{"compound": "Cs2MgSiS4", "space_group": "I-42m", "method": "r²SCAN", "remark": "doubtful", "hole mass (harmonic mean over directions) [m_e]": 1.918}
{"compound": "Ge2O3", "space_group": "R-3", "method": "mBEEF", "hole mass (harmonic mean over directions) [m_e]": 0.727}
{"compound": "K4InI5", "space_group": "I4/m", "method": "PBEsol", "hole mass (harmonic mean over directions) [m_e]": 0.663, "shear modulus (Hill average) [GPa]": 6.05, "Young's modulus (Hill average) [GPa]": 15.76, "elastic constant C11 [GPa]": 28.25, "elastic constant C12 [GPa]": 7.72, "elastic constant C13 [GPa]": 3.67}
{"compound": "SrPbSn2O6", "space_group": "R3", "method": "r2SCAN+rVV10", "hole mass (harmonic mean over directions) [m_e]": 1.581}
{"compound": "GaAl4As5", "space_group": "I-4m2", "method": "TASK", "hole mass (harmonic mean over directions) [m_e]": 0.279}
{"compound": "HgZn4Te5", "space_group": "R3m", "method": "PBEsol", "hole mass (harmonic mean over directions) [m_e]": 0.150, "shear modulus (Hill average) [GPa]": 21.26, "Young's modulus (Hill average) [GPa]": 55.58, "elastic constant C11 [GPa]": 79.85, "elastic constant C12 [GPa]": 32.80}
{"compound": "potassium germyl", "space_group": "P21/m", "method": "r2SCAN+D3(BJ)-ATM", "hole mass (harmonic mean over directions) [m_e]": 1.256}
{"compound": "Sc4GeO8", "space_group": "C2/m", "method": "LDA", "remark": "doubtful", "hole mass (harmonic mean over directions) [m_e]": 6.830}
{"compound": "RbAsTe2", "space_group": "R3m", "method": "r²SCAN", "hole mass (harmonic mean over directions) [m_e]": 0.941}
{"compound": "RbLiCdO2", "space_group": "P3m1", "method": "r²SCAN", "hole mass (harmonic mean over directions) [m_e]": 1.067}
{"compound": "RbCsI2O6", "space_group": "Pm", "method": "r²SCAN", "hole mass (harmonic mean over directions) [m_e]": 0.861, "shear modulus (Hill average) [GPa]": 15.29, "Young's modulus (Hill average) [GPa]": 37.98, "Poisson's ratio (Hill average)": 0.241, "longitudinal speed of sound in a polycrystal [km/s]": 3.060}
{"compound": "BaCaBeN2", "space_group": "Cmcm", "method": "MVS", "hole mass (harmonic mean over directions) [m_e]": 0.710}
{"compound": "BClBrI", "space_group": "P21/m", "method": "r2SCAN+D3(BJ)", "remark": "doubtful", "hole mass (harmonic mean over directions) [m_e]": 2.659}
{"compound": "NaGeP", "space_group": "R3m", "method": "r²SCAN", "hole mass (harmonic mean over directions) [m_e]": 0.447}
{"compound": "ZnCN2", "space_group": "R-3m", "method": "vdW-DF-cx", "remark": "doubtful", "hole mass (harmonic mean over directions) [m_e]": 0.858}
{"compound": "Sr2CdO2Br2", "space_group": "C2/m", "method": "LDA", "hole mass (harmonic mean over directions) [m_e]": 1.938}
{"compound": "NaIrSe2", "space_group": "R-3m", "method": "PBEsol", "hole mass (harmonic mean over directions) [m_e]": 0.951, "shear modulus (Hill average) [GPa]": 29.72, "Young's modulus (Hill average) [GPa]": 76.52, "elastic constant C11 [GPa]": 149.7, "elastic constant C12 [GPa]": 50.52}
{"compound": "CuGa3P2Te2", "space_group": "P-4m2", "method": "r²SCAN", "hole mass (harmonic mean over directions) [m_e]": 0.219}
{"compound": "SrMgC2O6", "space_group": "R-3", "method": "PBEsol", "remark": "doubtful", "hole mass (harmonic mean over directions) [m_e]": 3.615}
{"compound": "PbZn4S2Se3", "space_group": "R3m", "method": "r2SCAN+rVV10", "hole mass (harmonic mean over directions) [m_e]": 0.420}
{"compound": "ZnCuP2O7", "space_group": "P1", "method": "PBEsol", "hole mass (harmonic mean over directions) [m_e]": 1.308, "shear modulus (Hill average) [GPa]": 43.76, "Young's modulus (Hill average) [GPa]": 113.6, "largest spin moment on one atom [μB]": 0.654, "Poisson's ratio (Hill average)": 0.298, "longitudinal speed of sound in a polycrystal [km/s]": 6.061}
{"compound": "Li2YSbTe4", "space_group": "P2/m", "method": "LDA", "hole mass (harmonic mean over directions) [m_e]": 0.190}
{"compound": "Ba3SnS4O", "space_group": "R3m", "method": "TASK", "remark": "doubtful", "hole mass (harmonic mean over directions) [m_e]": 1.089}
{"compound": "Cs2Li3H5", "space_group": "C2/m", "method": "r2SCAN+D4", "hole mass (harmonic mean over directions) [m_e]": 1.024}
{"compound": "Sr3BaS4", "space_group": "P4/mmm", "method": "r²SCAN", "hole mass (harmonic mean over directions) [m_e]": 0.580}
{"compound": "Mg2Cd2ZnSe5", "space_group": "I-4m2", "method": "LDA", "hole mass (harmonic mean over directions) [m_e]": 0.283}
{"compound": "MgAg2GeS4", "space_group": "P-42m", "method": "PBEsol", "remark": "doubtful: two programs disagree under PBEsol", "hole mass (harmonic mean over directions) [m_e]": 1.477}
{"compound": "MgCuP", "space_group": "P63mc", "method": "LDA", "hole mass (harmonic mean over directions) [m_e]": 0.237, "energy relative to the F-43m structure [meV/atom]": -49.56}
{"compound": "NaLaHfSnO6", "space_group": "R3", "method": "WC", "remark": "doubtful", "hole mass (harmonic mean over directions) [m_e]": 2.961}
{"compound": "rubidium tellurate", "space_group": "I4/mmm", "method": "r²SCAN", "hole mass (harmonic mean over directions) [m_e]": 2.355}
{"compound": "Cs2NaSbSe4", "space_group": "I-42m", "method": "PBEsol", "remark": "doubtful", "hole mass (harmonic mean over directions) [m_e]": 1.739}
{"compound": "Ga2Al2As2PSb", "space_group": "P2", "method": "PBEsol", "hole mass (harmonic mean over directions) [m_e]": 0.148, "shear modulus (Hill average) [GPa]": 38.99, "Young's modulus (Hill average) [GPa]": 98.24, "highest zone-centre vibration of the computed cell [cm⁻¹]": 388.7, "energy of mixing from Ga2Al2As3Sb and Ga2Al2P3Sb in the Cmm2 structure [meV/atom]": 2.662, "Poisson's ratio (Hill average)": 0.260}